Compound & Case & Functional & Remark & ¹⁷O quadrupole coupling constant (C_Q) [MHz] & Quadrupole asymmetry parameter η \\
\hline
InGaZnO4 with an amorphous structure & O atom (bonded to 1 In and 3 Zn at 1.96 to 2.17 Å), defect-free, quenched sample 6 & r2SCAN meta-GGA & such values missed their lab check; a learned potential made the glass & -1.27 & 0.87 \\